DFT results

| formula | space group | case | method | remark | result |
|---|---|---|---|---|---|
| SrCaCu₂O₄ (strontium calcium copper oxide) | I4/mmm, no. 139 | gold incorporated on the copper sublattice (Au(Cu)), 25% Au substitution | WC | - | density of states within about 0.4 eV of the Fermi energy 0.176 states/eV per atom |
| TiReS₄ (titanium rhenium sulfide) | - | bismuth incorporated on the rhenium sublattice (Bi(Re)) in a sheet, -0.75% in-plane biaxial strain, 16.7% Bi doping | DFT (PBEsol) | doubtful: the average over energy may be far from the value at the Fermi level itself, and can even change the other way | density of states within about 0.4 eV of the Fermi energy 0.333 states/eV per atom |
| Pt₄SSe₆Te | P3m1, no. 156 | bismuth incorporated on the selenium sublattice (Bi(Se)) (site 3 of 6), 1/24 substitution | optB88-vdW | - | density of states within about 0.4 eV of the Fermi energy 0.281 states/eV per atom |
| intermetallic Mo₂CuAl₅ | P4/mmm, no. 123 | vanadium incorporated on the molybdenum sublattice (next to 8 Al and 4 Cu), 25% V substitution | DFT (PBEsol) | doubtful | density of states within about 0.4 eV of the Fermi energy 0.320 states/eV per atom |
| LaRu2Si2 | I4/mmm | neutral La vacancy, 25-atom cell | DFT (PBEsol) | - | density of states within about 0.4 eV of the Fermi energy 0.511 states/eV per atom |
| Pt₄SiGe | Cmmm, no. 65 | - | DFT (PBEsol) | - | density of states within about 0.4 eV of the Fermi energy 0.266 states/eV per atom |
| MgMnGe (magnesium manganese germanide) | P4/nmm, no. 129 | neutral germanium on the manganese site (Ge(Mn)), 24-atom simulation cell | DFT (PBE) | - | density of states within about 0.4 eV of the Fermi energy 0.544 states/eV per atom; spin polarization near the Fermi level -12.27 %; total magnetization of the cell 14.49 μB; maximum site-projected spin moment 2.460 μB |
| NiSi₂ (nickel silicide) | Fm3̄m, no. 225 | indium incorporated on the silicon sublattice (In(Si)), 1/16 substitution | DFT (PBEsol) | - | density of states within about 0.4 eV of the Fermi energy 0.277 states/eV per atom |
| AuIn2 | Fm-3m | - | PW91 | - | density of states within about 0.4 eV of the Fermi energy 0.340 states/eV per atom |
| CsCl-type YCu | - | neutral missing yttrium atom (v(Y)), 32-atom simulation cell | DFT (r2SCAN) | - | density of states within about 0.4 eV of the Fermi energy 0.660 states/eV per atom |
| ZrTa₇C₈ (zirconium tantalum carbide) | P2/m, no. 10 | nitrogen incorporated on the carbon sublattice (N(C)) (site 1 of 4), 12.5% N substitution | DFT (PBEsol) | - | density of states within about 0.4 eV of the Fermi energy 0.304 states/eV per atom |
| SnGe₇ (tin germanide) | Amm2, no. 38 | arsenic incorporated on the germanium sublattice (As(Ge)) (site 2 of 5), 14.3% As substitution | DFT (PBEsol) | - | density of states within about 0.4 eV of the Fermi energy 0.261 states/eV per atom |
| Cd3Zn2O5 | R-3m | - | DFT (PBEsol) | - | density of states within about 0.4 eV of the Fermi energy 0.028 states/eV per atom |
| Hf2ZrC3 | P-3m1 | neutral Zr-on-Hf antisite, 24-atom cell | DFT (PBE) | - | density of states within about 0.4 eV of the Fermi energy 0.144 states/eV per atom |
| OsPt4 | R-3m | neutral Os vacancy, 35-atom cell | DFT (PBEsol) | - | density of states within about 0.4 eV of the Fermi energy 1.136 states/eV per atom |
| beta-Ag₂Te | - | - | DFT-LDA | - | density of states within about 0.4 eV of the Fermi energy 0.142 states/eV per atom |